Computed values

Compound & Space group & Theory & Result & measured \\
\hline
FeNi3 & P6_3/mmc, no. 194 & DFT (r2SCAN) & calculated density 8.90 g/cm^3; formation energy with respect to competing phases 21 meV/atom; E_coh 4.76 eV per atom; N(E_F) 0.65 per eV per atom & - \\
Sc4N2S3 & C2/c & DFT (r2SCAN) & calculated density 3.38 g/cm^3; formation energy with respect to competing phases 137 meV/atom; E_coh 5.89 eV per atom & - \\
PbFCl-type NdSF & - & DFT (PBE) & calculated density 5.92 g/cm^3; formation energy with respect to competing phases -33 meV/atom & density 6.1 g/cm³ (tetragonal PbFCl type, 298 K, directly measured, not X-ray) \\
CuSn2As2 & R-3m & DFT (r2SCAN) & calculated density 6.61 g/cm^3; formation energy with respect to competing phases 127 meV/atom; E_coh 3.17 eV per atom; N(E_F) 0.37 per eV per atom & - \\
Tl3CdF5 & C2/m & r2SCAN+rVV10 & calculated density 7.89 g/cm^3; formation energy with respect to competing phases 50 meV/atom; E_coh 3.48 eV per atom & - \\
AgAlP2Se6 & C2, no. 5 & r2SCAN+D4 & calculated density 4.69 g/cm^3; formation energy with respect to competing phases -40 meV/atom & - \\
Cu2Mn3Te4 & P-42m, no. 111 & r2SCAN+rVV10 & calculated density 5.80 g/cm^3; formation energy with respect to competing phases 54 meV/atom; E_coh 3.52 eV per atom & - \\
Yb3TlN & Pm-3m & DFT (r2SCAN) & calculated density 11.12 g/cm^3; formation energy with respect to competing phases -32 meV/atom; E_coh 3.54 eV per atom; N(E_F) 3.10 per eV per atom & - \\
LiCuSbO4 & P2/c, no. 13 & DFT (r2SCAN) & calculated density 5.36 g/cm^3; formation energy with respect to competing phases 91 meV/atom; E_coh 4.22 eV per atom & - \\
rutile chromium(IV) oxide & - & DFT (r2SCAN) & calculated density 4.94 g/cm^3; E_coh 5.24 eV per atom; N(E_F) 0.14 per eV per atom & density 4.89 g/cm³ (tetragonal, 298 K), cohesive energy 5.16 eV per atom \\
Ca2NiH5 & Pmn21 & DFT (r2SCAN) & calculated density 2.76 g/cm^3; formation energy with respect to competing phases 32 meV/atom; E_coh 3.11 eV per atom & - \\
Y2GeI2 & R-3m, no. 166 & r2SCAN+rVV10 & calculated density 5.16 g/cm^3; formation energy with respect to competing phases -57 meV/atom; E_coh 4.58 eV per atom & - \\
nickel(III) fluoride & C2/c, no. 15 & r2SCAN+U & calculated density 4.50 g/cm^3; N(E_F) 0.034 per eV per atom & - \\
full-Heusler Ba2AuSb & - & DFT (r2SCAN) & calculated density 6.97 g/cm^3; E_coh 3.63 eV per atom & - \\
RbTaS3 & Pnma, no. 62 & r2SCAN+rVV10 & calculated density 4.91 g/cm^3; formation energy with respect to competing phases 12 meV/atom; E_coh 5.00 eV per atom & - \\
LiCoAsO4 & Pnma & r2SCAN+U & calculated density 4.45 g/cm^3; formation energy with respect to competing phases 6 meV/atom & - \\